DFT results

When tetragonal MgBeSiO4 (space group I-4, no. 82) is calculated with r²SCAN, the net magnetic moment μ is 0.00 μB per atom.